DFT results

* clean C54-TiSi2(001) surface, reaction C6H9* + H2O → hexyne + OH* at a full inhibitor layer of 3-hexyne (bound by hexyne → C6H9* + H*; 2.6 per nm²), A = 1.57 nm² per cell: optB88-vdW//r²SCAN+rVV10 (remark: r2SCAN+rVV10 missed its lab check on layers' densities and losses; the slab has a lower form) desorption energy of the gaseous by-product 1.72 eV
* hydroxylated monoclinic ZrO2(-111), with 4.5 bridging OH per nm², carrying the product of O-H* + Mo(NMe2)4 → O-Mo(NMe2)3* + HNMe2, reaction Mo(NMe2)3* + H2 → MoH(NMe2)2* + HNMe2 (with further changes of bonds), A = 1.33 nm² per cell: optB88-vdW//r²SCAN+rVV10 (remark: not checked against measurements; a structure isn't fully relaxed; other bonds change too; the precursor's own reaction is doubtful) desorption energy of the gaseous by-product 0.63 eV
* bare amorphous HfO2 substrate, reaction Ru(tmm)(CO)3 → Ru(tmm)(CO)2* + CO (Ru(tmm)(CO)3 = tricarbonyl(trimethylenemethane)ruthenium), A = 1.19 nm² per cell: rev-vdW-DF2//r²SCAN+rVV10 (remark: this method missed its lab check on desorption; one patch of a glass that a learned potential made) desorption energy of the gaseous by-product 0.22 eV
* bare amorphous Al2O3 substrate, reaction Ru(dmbd)(CO)3 → Ru(dmbd)(CO)2* + CO (Ru(dmbd)(CO)3 = tricarbonyl(2,3-dimethylbutadiene)ruthenium), A = 1.11 nm² per cell: r²SCAN+rVV10 (remark: one patch of a glass that a learned potential made) desorption energy of the gaseous by-product 0.38 eV
* methylated amorphous SiO2 (a model of SiOCH), with 2.8 Si-CH3 and 1.4 OH per nm², reaction O-H* + Mn(EtCp)2 → O-Mn(EtCp)* + EtCpH (Mn(EtCp)2 = bis(ethylcyclopentadienyl)manganese), 1.45 nm² cell: rev-vdW-DF2//r²SCAN+rVV10 (remark: not checked against measurements; one patch of a glass that a learned potential made; the slab may have a lower form) desorption energy of the gaseous by-product 0.77 eV
* TiN(111), with a full layer of O in the places of the next N, and H on one O in three, carrying the product of O-H* + CoCp2 → O-Co(C5H5)* + CpH, reaction Co(C5H5)* + H2 → CoH* + CpH, 0.93 nm² cell: RPBE//r²SCAN+rVV10 (remark: not checked against measurements; the precursor's own reaction is doubtful; the reference surface isn't in its lowest form) desorption energy of the gaseous by-product 0.89 eV